formula	space group	case	theory	result
hexagonal CsGe2KPd	P-6m2, no. 187	+2% (10-10) biaxial strain, out-of-plane dimension fixed	HSE06	average distance from each atom to its closest neighbor 2.805 Å; minimum first-shell distance around Cs 3.493 Å; maximum first-shell Cs–neighbour separation r_max 3.519 Å
Cu2ZnPbSe4	I-42m	-	MACE-MPA-0 (machine-learned potential)	heat of formation -0.32 eV atom⁻¹
BaAlP2O8	P-3m1	-	HSE06	heat of formation -2.57 eV atom⁻¹
hexagonal AgGaSc	P63/mmc, no. 194	-	r²SCAN	V/N 18.4 Å3/atom